Simulation summary

OH-terminated amorphous SiO2 (4.1 OH nm⁻²), HfCl4 adsorbed on a full inhibitor layer of 1,3-diisopropylimidazol-2-ylidene (bound by IiPr + H* → C9H17N2*; 0.7 per nm²), 1.45 nm² cell; ωB97M-V//r2SCAN+rVV10 (remark: not checked against measurements; includes a rearrangement of the surface; one patch of a glass that a learned potential made; the slab has a lower form); molecular adsorption energy (negative if bound) -2.69 eV